First-principles data

## Y4SnTeSe2 in P2/m
r²SCAN+rVV10 results
Te 5s electron count per atom (filled states): 1.6
occupied Te 5s band centre relative to E_F: -12.72 eV
Te 5p electron count per atom (filled states): 4.5
occupied Te 5p band centre relative to E_F: -4.33 eV
Se 4p electron count per atom (filled states): 4.6
occupied Se 4p band centre relative to E_F: -5.02 eV

## MnNi14As in P4/mmm
r²SCAN results
As 4p electron count per atom (filled states): 3.8
occupied As 4p band centre relative to E_F: -5.82 eV

## Y3ThP4 in Cmmm
r²SCAN results
Y 4d electron count per atom (filled states): 1.9
Th 6d electron count per atom (filled states): 2.6
Th 5f electron count per atom (filled states): 0.6
occupied Th 5f band centre relative to E_F: -2.32 eV
P 3p electron count per atom (filled states): 3.9
occupied P 3p band centre relative to E_F: -2.94 eV

## Y5Sn3C in P63/mcm
r²SCAN results
Y 4d electron count per atom (filled states): 2.0
Sn 5s electron count per atom (filled states): 1.4
occupied Sn 5s band centre relative to E_F: -7.25 eV
Sn 5p electron count per atom (filled states): 3.2
occupied Sn 5p band centre relative to E_F: -1.89 eV
C 2p electron count per atom (filled states): 3.3

## YMg11 in I41/amd
r²SCAN results
Y 4d electron count per atom (filled states): 2.6
occupied Y 4d band centre relative to E_F: -1.17 eV

## Ba2CaIrO6 in Fm-3m
r²SCAN results
Ba 5p electron count per atom (filled states): 5.9
barycentre of the filled part of the Ba 5p band referenced to the valence band edge E_v: -11.48 eV
Ir 5d electron count per atom (filled states): 6.0
barycentre of the filled part of the Ir 5d band referenced to the valence band edge E_v: -5.13 eV
O 2p electron count per atom (filled states): 5.1
barycentre of the filled part of the O 2p band referenced to the valence band edge E_v: -2.64 eV

## RbK3P2O7 in C2221
r²SCAN results
O 2p electron count per atom (filled states): 5.1
barycentre of the filled part of the O 2p band referenced to the valence band edge E_v: -2.26 eV

## C13H14FNO2S2Si in P-1
r²SCAN+rVV10 results
C 2p electron count per atom (filled states): 3.0
barycentre of the filled part of the C 2p band referenced to the valence band edge E_v: -3.90 eV
O 2p electron count per atom (filled states): 4.8
barycentre of the filled part of the O 2p band referenced to the valence band edge E_v: -3.60 eV
S 3p electron count per atom (filled states): 2.7
barycentre of the filled part of the S 3p band referenced to the valence band edge E_v: -4.53 eV

## La2MgNiO6 in R-3
r²SCAN+U results
La 5d electron count per atom (filled states): 1.1
barycentre of the filled part of the La 5d band referenced to the valence band edge E_v: -2.33 eV
La 4f electron count per atom (filled states): 0.2
barycentre of the filled part of the La 4f band referenced to the valence band edge E_v: -1.47 eV
Ni 3d electron count per atom (filled states): 7.9
barycentre of the filled part of the Ni 3d band referenced to the valence band edge E_v: -3.72 eV

## VCoAs in Pnma
r²SCAN results
V 3d electron count per atom (filled states): 4.0
barycentre of the filled part of the V 3d band referenced to the valence band edge E_v: -1.86 eV
Co 3d electron count per atom (filled states): 8.0
barycentre of the filled part of the Co 3d band referenced to the valence band edge E_v: -2.05 eV
As 4s electron count per atom (filled states): 1.5
barycentre of the filled part of the As 4s band referenced to the valence band edge E_v: -12.76 eV

## Ca2MgAu9Zn2 in C222
r²SCAN results
Au 5d electron count per atom (filled states): 9.8
occupied Au 5d band centre relative to E_F: -4.64 eV
Zn 3d electron count per atom (filled states): 10
occupied Zn 3d band centre relative to E_F: -7.59 eV

## Bi6O7Cl3F in Pnma
r²SCAN results
Cl 3p electron count per atom (filled states): 5.6
barycentre of the filled part of the Cl 3p band referenced to the valence band edge E_v: -1.80 eV
F 2p electron count per atom (filled states): 5.6
barycentre of the filled part of the F 2p band referenced to the valence band edge E_v: -3.63 eV

## La3PtSi2 in Pnma
r²SCAN results
Si 3p electron count per atom (filled states): 3.0
occupied Si 3p band centre relative to E_F: -1.90 eV

## SrPtCuIn5 in Imm2
r²SCAN results
In 5p electron count per atom (filled states): 2.2
occupied In 5p band centre relative to E_F: -3.41 eV

## PbCo2(HPO4)(PO4)(OH)·H2O in P21/m
r²SCAN+U results
H 1s electron count per atom (filled states): 0.3
barycentre of the filled part of the H 1s band referenced to the valence band edge E_v: -7.91 eV
P 3p electron count per atom (filled states): 1.1
barycentre of the filled part of the P 3p band referenced to the valence band edge E_v: -5.85 eV
O 2p electron count per atom (filled states): 5.1
barycentre of the filled part of the O 2p band referenced to the valence band edge E_v: -3.88 eV

## Tl2TiCl4F2 in C2/m
r²SCAN+rVV10 results
Tl 6s electron count per atom (filled states): 1.9
barycentre of the filled part of the Tl 6s band referenced to the valence band edge E_v: -2.44 eV
Tl 6p electron count per atom (filled states): 0.5
barycentre of the filled part of the Tl 6p band referenced to the valence band edge E_v: -2.46 eV
Ti 3d electron count per atom (filled states): 2.0
barycentre of the filled part of the Ti 3d band referenced to the valence band edge E_v: -3.33 eV

## Ca11InP9 in Iba2
r²SCAN results
In 5s electron count per atom (filled states): 1.1
barycentre of the filled part of the In 5s band referenced to the valence band edge E_v: -6.58 eV
In 5p electron count per atom (filled states): 2.1
P 3p electron count per atom (filled states): 4.7
barycentre of the filled part of the P 3p band referenced to the valence band edge E_v: -1.72 eV

## Zr6CO2 in P-31m
r²SCAN results
Zr 4d electron count per atom (filled states): 2.9
occupied Zr 4d band centre relative to E_F: -1.78 eV
C 2p electron count per atom (filled states): 3.3
occupied C 2p band centre relative to E_F: -3.17 eV
O 2p electron count per atom (filled states): 4.9
occupied O 2p band centre relative to E_F: -6.66 eV

## La4Zn7Ge6 in C2/m
r²SCAN results
La 5d electron count per atom (filled states): 2.4
occupied La 5d band centre relative to E_F: -2.61 eV
La 4f electron count per atom (filled states): 0.2
occupied La 4f band centre relative to E_F: -1.77 eV
Zn 3d electron count per atom (filled states): 9.9
occupied Zn 3d band centre relative to E_F: -7.66 eV

## Y(SeO3)F in P21/m
r²SCAN results
F 2p electron count per atom (filled states): 5.6
barycentre of the filled part of the F 2p band referenced to the valence band edge E_v: -3.50 eV

## La10Ge3Se7 in C2/m
r²SCAN+rVV10 results
La 5d electron count per atom (filled states): 2.0
La 4f electron count per atom (filled states): 0.2
occupied La 4f band centre relative to E_F: -2.18 eV
Ge 4s electron count per atom (filled states): 1.3
occupied Ge 4s band centre relative to E_F: -7.75 eV
Ge 4p electron count per atom (filled states): 3.0

## K3Bi3UTe8 in R-3m
r²SCAN+rVV10 results
U 5f electron count per atom (filled states): 2.9
barycentre of the filled part of the U 5f band referenced to the valence band edge E_v: -0.46 eV
Te 5s electron count per atom (filled states): 1.8
barycentre of the filled part of the Te 5s band referenced to the valence band edge E_v: -10.25 eV
Te 5p electron count per atom (filled states): 4.6
barycentre of the filled part of the Te 5p band referenced to the valence band edge E_v: -1.74 eV

## ScNi4B in P6/mmm
r²SCAN results
Sc 3d electron count per atom (filled states): 1.8
occupied Sc 3d band centre relative to E_F: -2.60 eV
Ni 3d electron count per atom (filled states): 8.8
occupied Ni 3d band centre relative to E_F: -2.25 eV
B 2p electron count per atom (filled states): 2.7
occupied B 2p band centre relative to E_F: -4.77 eV

## stillwellite-type PbBPO5
r²SCAN results
Pb 6s electron count per atom (filled states): 1.9
barycentre of the filled part of the Pb 6s band referenced to the valence band edge E_v: -4.77 eV
Pb 6p electron count per atom (filled states): 0.7
barycentre of the filled part of the Pb 6p band referenced to the valence band edge E_v: -3.63 eV
B 2p electron count per atom (filled states): 1.1
barycentre of the filled part of the B 2p band referenced to the valence band edge E_v: -6.44 eV

## RbMnPaSe4 in P21/m
r²SCAN+rVV10 results
Rb 4p electron count per atom (filled states): 6.0
barycentre of the filled part of the Rb 4p band referenced to the valence band edge E_v: -11.19 eV
Mn 3d electron count per atom (filled states): 5.3
barycentre of the filled part of the Mn 3d band referenced to the valence band edge E_v: -3.05 eV
Pa 6d electron count per atom (filled states): 2.7
Pa 5f electron count per atom (filled states): 1.7

## Y3Ge4 in Cmcm
r²SCAN results
Y 4d electron count per atom (filled states): 2.1
occupied Y 4d band centre relative to E_F: -2.28 eV
Ge 4s electron count per atom (filled states): 1.4
occupied Ge 4s band centre relative to E_F: -8.37 eV
Ge 4p electron count per atom (filled states): 2.9
occupied Ge 4p band centre relative to E_F: -2.60 eV

## Ba2Au5Sn3 in Ibam
r²SCAN results
Ba 5p electron count per atom (filled states): 6.0
occupied Ba 5p band centre relative to E_F: -13.71 eV
Au 5d electron count per atom (filled states): 9.7
occupied Au 5d band centre relative to E_F: -4.59 eV
Sn 5s electron count per atom (filled states): 1.7
occupied Sn 5s band centre relative to E_F: -7.37 eV

## CsCuZnSe2 in Cmme
r²SCAN+rVV10 results
Se 4p electron count per atom (filled states): 5.1
barycentre of the filled part of the Se 4p band referenced to the valence band edge E_v: -2.55 eV

## C9H11N3O2S in Cc
r²SCAN+rVV10 results
N 2p electron count per atom (filled states): 3.4
barycentre of the filled part of the N 2p band referenced to the valence band edge E_v: -5.82 eV
S 3p electron count per atom (filled states): 4.4
barycentre of the filled part of the S 3p band referenced to the valence band edge E_v: -1.52 eV

## Sr3Ni4Cu4 in I-43m
r²SCAN results
Ni 3d electron count per atom (filled states): 9.0
occupied Ni 3d band centre relative to E_F: -1.33 eV
Cu 3d electron count per atom (filled states): 9.8
occupied Cu 3d band centre relative to E_F: -2.59 eV

## V2MoF8 in C2/m
r²SCAN+U results
V 3d electron count per atom (filled states): 3.1
occupied V 3d band centre relative to E_F: -2.34 eV
Mo 4d electron count per atom (filled states): 3.8
occupied Mo 4d band centre relative to E_F: -4.03 eV
F 2p electron count per atom (filled states): 5.6
occupied F 2p band centre relative to E_F: -6.30 eV

## Au3In2Bi in Cmcm
r²SCAN results
Bi 6s electron count per atom (filled states): 1.9
occupied Bi 6s band centre relative to E_F: -10.89 eV
Bi 6p electron count per atom (filled states): 3.2
occupied Bi 6p band centre relative to E_F: -3.14 eV